{"formula": "hydroxylated α-Al2O3(0001) surface (15.3 bridging OH nm⁻²)", "case": "reaction O-H* + TaCl5 → O-TaCl4* + HCl (first ligand exchange), 1.37 nm² slab cell", "xc": "r2SCAN+rVV10", "remark": "not checked against measurements", "adsorption energy before reaction (negative if bound) [eV]": -1.41, "reaction energy (from the separated reactants to the separated products) [eV]": -0.74, "reaction energy (from the separated reactants to the separated products, at the best site found) [eV]": -1.62, "reaction energy (from the separated reactants to the adsorbed products, before desorption) [eV]": -1.25, "desorption energy of the gaseous product [eV]": 0.51}
{"formula": "Cl-covered Si(110)", "case": "reaction Si2H6(g) + Cl* → SiH3* + SiH3Cl(g) (exchange with a surface group; the two bonds swap partners) at a surface Si atom, 1.25 nm² slab cell", "xc": "r2SCAN+rVV10", "remark": "not checked against measurements; includes the strain of a crowded layer", "adsorption energy before reaction (negative if bound) [eV]": -0.24, "reaction energy (from the separated reactants to the separated products) [eV]": -0.25}
{"formula": "amorphous HfO2 with 6.7 F per nm²", "case": "etch step *HfF5 + HCl(g) → *HfF5-Cl + H (on 1 O) (HCl splitting its H-Cl bond), at a site where one Hf atom starts bonded to F at 1.89, F at 2.06, F at 2.09, F at 2.15, F at 2.16, O at 1.96 Å, 1.19 nm² cell", "xc": "RPBE//r2SCAN+rVV10", "remark": "not checked against measurements; one patch of a glass that a learned potential made; one site of one small amorphous model; the surface is metastable, as it has a lower form", "adsorption energy before reaction (negative if bound) [eV]": 0.12, "reaction energy (from the separated reactants to the product) [eV]": 0.21}
{"formula": "α-cristobalite SiO2(101) surface with 4.9 single silanols/nm²", "case": "etch step (*O)2SnF2 + HCl(g) → (*O)SnClF2 + *OH (HCl breaking the Sn-O back bond; once the site has reacted with 1 HF; Sn in place of the reacting Si atom; the site also has a dative bond to *OH), periodic slab with a lateral area of 1.63 nm²", "xc": "rev-vdW-DF2//r2SCAN+rVV10", "remark": "not checked against measurements; a lower adsorbed state, with the proton already passed, may exist", "adsorption energy before reaction (negative if bound) [eV]": -0.55}